Calculated properties

Crystal; Symmetry; System; Functional; Remark; Formation energy per atom [eV atom⁻¹]; lab value
CsRbNbCl4Br2; I-4m2, no. 119; -; DFT (r2SCAN); -; -1.82; -
Hf4Bi5Sb3; Fmm2, no. 42; -; PET-MAD-S 1.6 (machine-learned potential); -; -0.20; -
D019 WIr3; P63/mmc, no. 194; -; DFT (LDA); doubtful: it includes the strain energy of another functional's geometry; -0.35; -
Ta4CoIr3Ge4; Pm, no. 6; -; DFT (PBEsol); -; -0.49; -
In2TeS5; P1, no. 1; -; WC; doubtful: it includes the strain energy of another functional's geometry; -0.27; -
LaPdSb2; P4/nmm, no. 129; -; PET-MAD-S 1.6 (machine-learned potential); -; -0.99; -
SrPt4Sb6; C2/c, no. 15; -; DFT (r2SCAN); -; -0.70; -
Ag4Hg2SiGeS6Te2; Pm; -; DFT (r2SCAN); -; -0.29; -
YCuSnS3; Ama2, no. 40; -; DFT (PBEsol); -; -1.12; -
TiRhCuSn; F-43m, no. 216; -; DFT (r2SCAN); -; -0.48; -
AsSeCl; P63mc, no. 186; -; r2SCAN+D3(BJ); -; -0.43; -
Gd2S3-type Sc2O3; Pnma, no. 62; -; MACE-MPA-0 (machine-learned potential); -; -3.53; Sc2O3 (C-type (bcc), Ia-3): formation enthalpy -1909 kJ/mol (298.15 K)
Bi2AsTe; R-3m, no. 166; -; hybrid DFT (HSE06); doubtful: it includes the strain energy of another functional's geometry; 0.00; -
Co4PdAl5; P4/mmm, no. 123; -; WC; doubtful: it includes the strain energy of another functional's geometry; -0.64; -
Nb2CSe2; P-3m1; sheet, 1 layer; r2SCAN+D3(BJ); -; -0.87; -
ZrNbN; P4/nmm, no. 129; -; r2SCAN+rVV10; -; -1.32; -
TiGaO3; R3c, no. 161; -; optB88-vdW; doubtful: it includes the strain energy of another functional's geometry; -2.53; -
Gd2Ni8SiGe; Immm; -; hybrid DFT (HSE06); -; -0.50; -
Fe2Ge; I4/mmm, no. 139; -; DFT (r2SCAN); -; 0.02; -
Zn3HgS4; P63mc; -; DFT (PBEsol); -; -0.64; -
LaSc2Ga2; I4/mmm, no. 139; -; DFT (r2SCAN); -; -0.59; -
Al2Si2P3Br3; P31m, no. 157; sheet, 1L nanosheet; r2SCAN+D3(BJ); -; -0.46; -
Ta2W6NbMo; Amm2; -; DFT (PBEsol); -; -0.07; -
SmCuSi; P63/mmc, no. 194; -; DFT (PBEsol); -; -0.52; -